Task: estimate the transition-state theory on r²SCAN+rVV10 (no better than guessing on published processes) result for the initial uptake of tetrakis(dimethylamido)molybdenum after the inhibitor bis(dimethylamino)dimethylsilane (100 Pa; a layer with a one-molecule gap in each cell wherever it stays) on pristine W(110) compared with an amorphous Si3N4 surface carrying 4.3 NH2 and 4.3 NH groups per nm² (precursor at 10 Pa) (remark: this method missed its lab check on sticking probabilities; first steps on ideal surfaces, not a film's selectivity; one patch of a glass that a learned potential made; the reference surface relaxed to a lower form; the slab has a lower form; this approach missed its lab check on selectivity; uptake on W(110) may be too high).
Answer: log10 of the ratio of the uptake rate on W(110) to that on Si3N4 at 150 °C 5.5, log10 of the ratio of the uptake rate on W(110) to that on Si3N4 at 250 °C 5.7 and log10 of the ratio of the uptake rate on W(110) to that on Si3N4 at 350 °C 5.9